First-principles data

Compound	Method	Remark	Result
rhombohedral B6As (0001)/cubic Cu2O (111)	r²SCAN+rVV10 with HSE06 band edges	-	barrier height for holes going from B6As to Cu2O -0.22 eV; barrier height for electrons going from Cu2O to B6As 1.22 eV
orthorhombic InS (100)/orthorhombic Sr2Ge (001)	r²SCAN+rVV10 with HSE06 band edges	-	barrier height for holes going from InS to Sr2Ge -1.56 eV; barrier height for electrons going from Sr2Ge to InS -0.45 eV
cubic MgO (100)/cubic PbS (100)	r²SCAN+rVV10 with HSE06 band edges	-	barrier height for holes going from MgO to PbS -1.81 eV
cubic Ge (110)/tetragonal ZnSiAs2 (110)	HSE06 hybrid DFT	not checked against measurements	barrier height for holes going from Ge to ZnSiAs2 0.79 eV; barrier height for electrons going from ZnSiAs2 to Ge -0.19 eV